compound, system, method, remark, result
substitutional P at a top-layer Si site of the Si-terminated tetragonal MoSi₂(112) surface, -, RPBE on rescaled rev-vdW-DF2 geometries, the same calculation in rev-vdW-DF2 missed its lab check on pure metals, "substitution energy (P taken from gaseous PH3 minus 3/2 H2, Si returned to solid Si) -0.22 eV; segregation energy (from the like site 4.4 Å deep, negative if this site is favored) -0.44 eV"
Sn in place of one W atom in the top plane of the W(110) surface, -, RPBE on rescaled rev-vdW-DF2 geometries, the same calculation in rev-vdW-DF2 missed its lab check on pure metals, "substitution energy (Sn taken from solid α-Sn, W returned to solid W) -1.16 eV; segregation energy (from the like site 4.4 Å deep, negative if this site is favored) -3.07 eV"
"one Ag atom in Mo(110) (substitutional site, top surface layer)", -, r2SCAN+rVV10 on rescaled rev-vdW-DF2 geometries, the same calculation in rev-vdW-DF2 missed its lab check on pure metals, "substitution energy (Ag taken from solid Ag, Mo returned to solid Mo) 0.34 eV; segregation energy (from the like site 4.4 Å deep, negative if this site is favored) -1.66 eV"
Mg in place of one Ta atom 4.6 Å below the Ta(110) surface, -, r2SCAN+rVV10 on rescaled rev-vdW-DF2 geometries, the same calculation in rev-vdW-DF2 missed its lab check on pure metals, "substitution energy (Mg taken from solid Mg, Ta returned to solid Ta) 1.09 eV"
Ga_Ni in the outermost plane of δ-Ni₂Si(100) (Ni termination), axes b < a < c, RPBE on rescaled rev-vdW-DF2 geometries, the same calculation in rev-vdW-DF2 missed its lab check on pure metals; the clean slab may be magnetic, "substitution energy (Ga taken from gaseous GaH3 minus 3/2 H2, Ni returned to ferromagnetic solid Ni) -1.34 eV"
Zn_Ru in Ru(0001) (site depth 2.1 Å), -, rev-vdW-DF2, this method missed its lab check on pure metals, "substitution energy (Zn taken from solid Zn, Ru returned to solid Ru) 0.49 eV; segregation energy (from the like site 4.2 Å deep, negative if this site is favored) 0.00 eV"
substitutional Cl at the Ni site 4.0 Å below the Ni/Si-terminated NiSi(111) surface, "axes b < a < c, Cl relaxes off the site", RPBE on rescaled rev-vdW-DF2 geometries, "the same calculation in rev-vdW-DF2 missed its lab check on pure metals; metastable, as a structure with a displaced host atom lies over 1 eV lower", "substitution energy (Cl taken from gaseous HCl minus ½ H2, Ni returned to ferromagnetic solid Ni) 5.36 eV"
Ge in place of one Al atom in the top plane of the Al-terminated RuAl(100) surface, -, r2SCAN+rVV10 on rescaled rev-vdW-DF2 geometries, the same calculation in rev-vdW-DF2 missed its lab check on pure metals, "substitution energy (Ge taken from solid Ge, Al returned to solid Al) 0.64 eV; segregation energy (from the like site 5.8 Å deep, negative if this site is favored) 0.17 eV"